PBEsol+D3(BJ) predicts that Pb substituting for Au in NaAuTe [P63/mmc] (1 in 8) (remark: doubtful: it includes the strain energy of another functional's geometry) has an energy of substitution of 1.10 eV.

HSE06 gives Ba2RuO2Se2(010) surface [C2/m] (8.0 Å film) a net magnetic moment μ of 0.29 μB/atom.

r2SCAN predicts that CuZn2P2O8 [P-1] has a largest single-site spin moment (m_max) of 0.703 μB.

PBEsol gives YNi2In(11-20) surface [R-3m] (8.8 Å film) a surface energy σ of 1.51 J m-2.

r²SCAN+D3(BJ) predicts that Cd5InHg2Zn4S12 [Cm] (close pair) has a calculated HOMO-LUMO gap of 0.000 eV.

HSE06 predicts that the (11-20) surface of RhCo3Ni2 [P3m1] (5.1 Å film) has a calculated band gap E_g of 0.00 eV.

r²SCAN+rVV10 predicts that a substitutional Ta impurity at the Sn site in rock-salt tin monotelluride [Fm-3m] (1 in 16) has a total spin magnetic moment of the cell of 3 μB and a largest single-site spin moment (m_max) of 1.899 μB.

rVV10 predicts that a substitutional Fe impurity at the Cu site in CuMnBr6 [C2/m] (1 in 4) (remark: doubtful: the cells may differ in a second way, such as a distortion that only some of them made, so their differences needn't come from the stated change) has an electronic density of states near the Fermi level (within about 0.4 eV) of 0.533 states/eV per atom and a spin polarisation near the Fermi level of 20.47 %.

HSEsol+SOC predicts that ScHfIr2 [I4/mmm] has a calculated band gap E_g of 0.00 eV.

HSE06 gives a neutral In vacancy (site 1 of 2) in In2GaN3 [R3] (24-atom cell, from the pure elements) (remark: doubtful: it includes the strain energy of another functional's geometry) an E_f of 6.06 eV.

HSE06 gives the (001) surface of ScFe4Si2 [P42/mnm] (9.3 Å film) an electronic density of states near the Fermi level (within about 0.2 eV) of 0.330 states/eV per atom, a spin polarisation near the Fermi level of -2.12 % and a largest single-site spin moment (m_max) of 3.016 μB.

PBEsol+SOC gives a substitutional Bi impurity at the Mn site in Yb2MnSe4 [I41/amd] (1 in 4) (remark: doubtful; 4f moments left out) an electronic density of states near the Fermi level (within about 0.4 eV) of 0.232 states/eV per atom, a total spin magnetic moment of the cell of 14.49 μB, a largest single-site spin moment (m_max) of 4.148 μB and a largest orbital moment magnitude on any atom of 0.036 μB.

HSEsol gives the (0001) surface of Cu3Si [P63/mmc] (6.1 Å film) (remark: doubtful: it includes the strain energy of another functional's geometry) a surface energy σ of 1.42 J m-2.

HSE06 predicts that a neutral Al vacancy in La3AuAl3Si2 [P31m] (27-atom cell, from the pure elements) (remark: doubtful: it includes the strain energy of another functional's geometry) has an E_f of 0.82 eV.

r²SCAN+rVV10 gives ZrSnPtSe6 [Cm] an average nearest-neighbor distance around Se (CN = 3) of 2.650 angstrom.

HSE06 gives Mg3Y3Cu2Ga [P-62m] (remark: doubtful) an electronic density of states near the Fermi level (within about 0.2 eV) of 0.524 states/eV per atom.